DFT results

compound, symmetry, theory, result, experiment
TiNi5Pt5ZnAl8, I-4m2, DFT-r2SCAN, mass density 9.99 g/cm3; cohesion energy 5.13 eV/atom; DOS at EF 0.46 per eV per atom, -
NiPt3TiZn3, Pm, DFT-r2SCAN, mass density 13.17 g/cm3; signed distance to the hull of all other phases (positive above) 88 meV per atom; cohesion energy 4.44 eV/atom; DOS at EF 0.40 per eV per atom, -
Se2TlY, R-3m, DFT-r2SCAN, mass density 6.43 g/cm3; signed distance to the hull of all other phases (positive above) -48 meV per atom; cohesion energy 4.43 eV/atom, Se2TlY (monoclinic): density 6.34 g/cm³ (X-ray)
Ba2HgTeO6, C2/m, DFT-r2SCAN, mass density 7.55 g/cm3; signed distance to the hull of all other phases (positive above) -12 meV per atom; cohesion energy 4.32 eV/atom, -
Sc5Te6, C2/m, r2SCAN+rVV10, mass density 5.57 g/cm3; signed distance to the hull of all other phases (positive above) 29 meV per atom; cohesion energy 4.70 eV/atom; DOS at EF 0.58 per eV per atom, -
Er4Lu3Pd4, I4/mmm, DFT-r2SCAN, mass density 10.63 g/cm3; signed distance to the hull of all other phases (positive above) 64 meV per atom; DOS at EF 0.66 per eV per atom, -
B2HMoTeTi4, I4/mcm, DFT-r2SCAN, mass density 6.42 g/cm3; signed distance to the hull of all other phases (positive above) -10 meV per atom; cohesion energy 5.31 eV/atom; DOS at EF 0.27 per eV per atom, -
Co4TaZr, F-43m, DFT-r2SCAN, mass density 10.52 g/cm3; signed distance to the hull of all other phases (positive above) 96 meV per atom; cohesion energy 5.54 eV/atom; DOS at EF 0.82 per eV per atom, -
dipotassium disilicate (K2Si2O5), I4/mcm, DFT-r2SCAN, mass density 2.04 g/cm3; signed distance to the hull of all other phases (positive above) 95 meV per atom; cohesion energy 5.45 eV/atom, K2Si2O5 (phase not stated): density 2.456 g/cm³ (298 K)
CuAu-I ordered In0.5Ga0.5As, P-4m2, r2SCAN+rVV10, mass density 5.51 g/cm3; signed distance to the hull of all other phases (positive above) 23 meV per atom; cohesion energy 3.33 eV/atom, -
9R-barium ruthenium trioxide, R-3m, DFT-r2SCAN, mass density 6.89 g/cm3; signed distance to the hull of all other phases (positive above) -25 meV per atom; cohesion energy 5.41 eV/atom; DOS at EF 0.19 per eV per atom, -
Ti7Ga2Sn2B8, Pmn21, DFT-r2SCAN, mass density 5.73 g/cm3; signed distance to the hull of all other phases (positive above) 21 meV per atom; cohesion energy 5.82 eV/atom; DOS at EF 0.26 per eV per atom, -
La2O4Pb, R-3m, DFT-r2SCAN, mass density 7.68 g/cm3; signed distance to the hull of all other phases (positive above) 93 meV per atom; cohesion energy 6.06 eV/atom, -
TaN, C2/m, DFT-r2SCAN, mass density 13.56 g/cm3; cohesion energy 7.60 eV/atom; DOS at EF 0.229 per eV per atom, "TaN (hexagonal, P-62m): density 14.36 g/cm³ (theoretical density), cohesive energy 7.8 eV per atom (atomization enthalpy at 298 K, thermochemical cycle)"
LaN3PtTh, Imm2, DFT-r2SCAN, mass density 10.95 g/cm3; signed distance to the hull of all other phases (positive above) 46 meV per atom; cohesion energy 6.28 eV/atom, -
Ba4Mo14N21, P-6, DFT-r2SCAN, mass density 7.54 g/cm3; signed distance to the hull of all other phases (positive above) -33 meV per atom; cohesion energy 5.57 eV/atom; DOS at EF 0.28 per eV per atom, -
C2CrU, Pnma, DFT-r2SCAN, mass density 11.12 g/cm3; signed distance to the hull of all other phases (positive above) 16 meV per atom; cohesion energy 6.25 eV/atom; DOS at EF 0.42 per eV per atom, -
AgBa2O3, Immm, r2SCAN+rVV10, mass density 6.65 g/cm3; signed distance to the hull of all other phases (positive above) -46 meV per atom; cohesion energy 4.78 eV/atom; DOS at EF 0.10 per eV per atom, -
O9Re2Sm3, P-1, DFT-r2SCAN, mass density 8.84 g/cm3; signed distance to the hull of all other phases (positive above) 4 meV per atom, -
Cd2ZnSe3, Imm2, r2SCAN+rVV10, mass density 5.56 g/cm3; signed distance to the hull of all other phases (positive above) 8 meV per atom; cohesion energy 2.83 eV/atom, -
Ni17Ru3Y4, P-62m, DFT-r2SCAN, mass density 8.37 g/cm3; signed distance to the hull of all other phases (positive above) 38 meV per atom; cohesion energy 5.00 eV/atom; DOS at EF 0.91 per eV per atom, -
LuV31C31H, Cm, DFT-r2SCAN, mass density 6.11 g/cm3; signed distance to the hull of all other phases (positive above) 87 meV per atom; cohesion energy 6.58 eV/atom; DOS at EF 0.52 per eV per atom, -
Hg4Ni, Im-3m, r2SCAN+rVV10, mass density 13.06 g/cm3; cohesion energy 1.59 eV/atom; DOS at EF 0.27 per eV per atom, -
Na2MoO4, Pnma, DFT-r2SCAN, mass density 3.21 g/cm3; signed distance to the hull of all other phases (positive above) 31 meV per atom; cohesion energy 4.94 eV/atom, "Na2MoO4 (cubic, H1_1 type, Fd-3m): density 3.6 g/cm³"
Ag2BeS2Se2Si, P1, r2SCAN+rVV10, mass density 4.84 g/cm3; signed distance to the hull of all other phases (positive above) 46 meV per atom; cohesion energy 3.88 eV/atom, -
AgCsHfSTe2, P21/m, r2SCAN+rVV10, mass density 6.50 g/cm3; signed distance to the hull of all other phases (positive above) -8 meV per atom; cohesion energy 4.26 eV/atom, -
hexagonal zirconium(II) oxide, -, DFT-PBEsol, mass density 7.07 g/cm3; signed distance to the hull of all other phases (positive above) -63 meV per atom; DOS at EF 0.04 per eV per atom, -
ordered Ba0.5Ca0.5Bi3, Fm-3m, DFT-r2SCAN, mass density 9.16 g/cm3; signed distance to the hull of all other phases (positive above) 89 meV per atom; cohesion energy 2.67 eV/atom; DOS at EF 0.49 per eV per atom, -
CoIrSi, Pnma, DFT-r2SCAN, mass density 12.66 g/cm3; signed distance to the hull of all other phases (positive above) 33 meV per atom; cohesion energy 5.96 eV/atom; DOS at EF 0.47 per eV per atom, -
cupric selenide (CuSe), P63mc, DFT-r2SCAN, mass density 5.90 g/cm3; signed distance to the hull of all other phases (positive above) 31 meV per atom; cohesion energy 3.39 eV/atom; DOS at EF 0.73 per eV per atom, "CuSe (P63/mmc): cohesive energy 603 kJ/mol (heats of formation); CuSe (klockmannite, P63/mmc): density 6.121 g/cm³"
ordered K1.5Li2.5Bi, P-3m1, DFT-PBEsol, mass density 2.82 g/cm3; signed distance to the hull of all other phases (positive above) 35 meV per atom; DOS at EF 0.27 per eV per atom, -
AgPt5F28, P-1, DFT-r2SCAN, mass density 4.91 g/cm3; signed distance to the hull of all other phases (positive above) 5 meV per atom; cohesion energy 2.96 eV/atom; DOS at EF 0.45 per eV per atom, -